Computed values

compound  space group  case  measured  method  remark  surface energy per unit area [J/m^2]
hexagonal ZrTi2C (11-20) surface  P6_3/mmc  slab thickness = 7.6 Å  -  PET-OMAD-S (machine-learned potential)  -  2.40
orthorhombic PtPd3Ni2Si3 (010) surface  Amm2  slab thickness = 15.9 Å  -  MACE-MPA-0 (machine-learned potential)  -  1.70
orthorhombic InGaS2 (100) surface  Pmn2_1  slab thickness = 7.5 Å  -  WC  doubtful: it includes the strain energy of another functional's geometry  0.53
orthorhombic ScInAlN3 (010) surface  Imm2  slab thickness = 6.7 Å  -  MACE-MPA-0 (machine-learned potential)  -  0.88
rhombohedral RbLaF4 (11-20) surface  R-3m  slab thickness = 6.2 Å  -  PBEsol+D3(BJ)  -  0.68
CdBiS2Br  C2/m  (100) surface, 13.2 Å film  -  revPBE  -  0.27
CdHgBeTe3  P3m1  (11-20) surface, 4.5 Å film  -  SevenNet-l3i5+D3(BJ) (machine-learned potential)  -  0.27
rhombohedral cobalt aluminide (CoAl)  R-3m  (10-10) surface plane, slab thickness = 4.6 Å  -  PBEsol  -  1.76
Mg2ZnO3  Immm  (001) surface, 4.5 Å film  -  PBE+D3(BJ)  doubtful: it includes the strain energy of another functional's geometry  2.62
rhombohedral GaAlNP (11-20) surface  R3m  slab thickness = 7.1 Å  -  PBE+D3(BJ)  doubtful: it includes the strain energy of another functional's geometry  0.84
monoclinic ScInN2 (010) surface  C2/m  slab thickness = 8.1 Å  -  PBEsol  -  2.29
cubic La3Mg (111) surface  Pm-3m  slab thickness = 5.8 Å  -  PBEsol  -  0.82
tetragonal ZrGeTe (100) surface  P4/nmm  slab thickness = 9.6 Å  -  MACE-MPA-0 (machine-learned potential)  -  1.06
tetragonal InGaSe2 (110) surface  P4/mmm  slab thickness = 11.5 Å  -  vdW-DF-C09  doubtful: it includes the strain energy of another functional's geometry  0.44
corundum-type indium(III) oxide (0001) surface  R-3c  slab thickness = 7.4 Å  -  CHGNet 0.3.0 (machine-learned potential)  -  0.75
B2 WMo (110) surface  -  slab thickness = 11.1 Å  -  PBEsol  -  3.36
monoclinic MgZn3O4 (010) surface  Cm  slab thickness = 6.5 Å  -  LDA  doubtful: it includes the strain energy of another functional's geometry  1.48
beta-silicon nitride (0001) surface  -  slab thickness = 4.4 Å  Si3N4 (phase not stated): mean surface energy = 1.8 J/m² (powder, clean, not oxidised)  r2SCAN  -  3.18
orthorhombic IrMoO5 (010) surface  Amm2  slab thickness = 5.9 Å  -  revPBE  doubtful: it includes the strain energy of another functional's geometry  0.62
orthorhombic MgZnO2 (100) surface  Pmn2_1  slab thickness = 6.5 Å  -  PBE  doubtful: it includes the strain energy of another functional's geometry  1.31
trigonal Al2PAs (11-20) surface  P3m1  slab thickness = 5.9 Å  -  PBE  doubtful: it includes the strain energy of another functional's geometry  0.78
trigonal Sn2GePb (11-20) surface  P3m1  slab thickness = 9.2 Å  -  PBE  -  0.30
alpha-copper indium diselenide (110) surface  -  slab thickness = 4.2 Å  -  CHGNet 0.3.0 (machine-learned potential)  -  0.18
orthorhombic copper germanium selenide (010) surface  -  slab thickness = 5.9 Å  -  PBE  -  0.25